Simulation summary

Formula  Space group  Theory  Result
w-BN  P6_3mc  DFT (PBE)  average electron effective mass 0.42 m₀
Sr3BaTe4  Pm-3m  PET-OMAD-S (machine-learned potential)  bulk modulus K 34 GPa